## NbRu2Ta (P4/mmm), (110) facet, 4.3 Å thick
r²SCAN results
work function Φ: 4.4 eV

## B2FeNi (Pmn21), (010) facet, 10.4 Å thick
LDA results
remark: doubtful
work function Φ: 4.7 eV

## BaO4RuSr (I4mm), (100) facet, 3.9 Å thick
PBEsol results
work function Φ: 2.6 eV

## Co2Cu3 (Immm), (001) facet, 6.1 Å thick
PBEsol results
work function Φ: 4.9 eV

## ZrTiN2 (R-3m), (11-20) surface, 7.8 Å film
LDA results
work function Φ: 2.7 eV

## hcp Mg (P63/mmc), (0001) surface, 10.3 Å film
PBE results
work function Φ: 3.8 eV
measured: work function = 3.86 eV (hcp, (0001) face)

## costibite CoSbS (Pmn21), (100) surface, 9.0 Å film
PBE results
work function Φ: 4.8 eV

## CuPt, (11-20)-oriented film, ≈10-Å-thick layer, film plane {110} in the underlying cubic frame, outermost Cu exchanged for Co
AM05 results
work function Φ: 4.6 eV

## HfW (Cmmm), (100) surface, 11.7 Å film
LDA results
work function Φ: 3.9 eV

## AlN, (110)-oriented film, thickness ≈ 9 Å, In substituted for the outermost Al
r²SCAN results
work function Φ: 3.5 eV

## Cd3Mg (Pm-3m), (111) facet, 10.3 Å thick
PBE results
work function Φ: 3.9 eV

## N3NbTiZr (Imm2), (010) facet, 4.4 Å thick
PBEsol results
work function Φ: 2.4 eV